| crystal | space group | method | result |
|---|---|---|---|
| triclinic AgCu11Cd6Ge5PoTe24 | P1, No. 1 | HSEsol | density 6.18 g/cm³; energy above competing phases 20 meV/atom |
| hexagonal YZrMnAl3 | P63mc, No. 186 | r2SCAN meta-GGA | formation energy -0.49 eV/atom |